First-principles data

* amorphous In-Zn-O with In:Zn = 1:1, Zn atom (bonded to 4 O at 1.98 to 2.00 Å), defect-free, quenched sample 2: r2SCAN (remark: such values missed their lab check; a learned potential made the glass) C_Q(⁶⁷Zn) -8.5 MHz, quadrupolar asymmetry 0.59
* amorphous phase of InGaZnO₄ (270 K/ps quench), Zn atom (bonded to 4 O; 3.83 Å from the defect) at interstitial H (charge -1; as H on metal; nearest metals Zn at 1.7 Å, Zn at 1.7 Å, Zn at 2.4 Å, Zn at 2.5 Å and Zn at 3.0 Å): HSE06 on r²SCAN geometries (remark: such values missed their lab check; a learned potential made the glass; usually not the lowest form at this charge) C_Q(⁶⁷Zn) 25.1 MHz
* amorphous indium gallium zinc oxide with an atomic ratio of In:Ga:Zn = 1:3:6, Zn atom (bonded to 4 O; 3.96 Å from the defect) at interstitial H (charge +1; as a hydroxyl; nearest metals Zn at 2.5 Å, In at 2.5 Å, Zn at 2.8 Å, In at 2.8 Å and Zn at 2.8 Å): HSE06 on r²SCAN geometries (remark: such values missed their lab check; a learned potential made the glass) C_Q(⁶⁷Zn) 23.7 MHz
* amorphous Ga-Zn-O with Ga:Zn = 1:1, Zn atom (with a share of the trapped electrons; neighbours O at 1.94, 2.03 and 2.20 Å; nearest metal Ga at 2.57 Å; 1.75 Å from the defect) at an O vacancy (charge 0; the missing O was bonded to 2 Ga and 2 Zn; nearest metals Zn at 1.7 Å, Ga at 1.8 Å, Ga at 1.8 Å, Zn at 2.6 Å and Zn at 3.1 Å): r2SCAN (remark: such values missed their lab check; a learned potential made the glass) C_Q(⁶⁷Zn) 19.8 MHz, quadrupolar asymmetry 0.79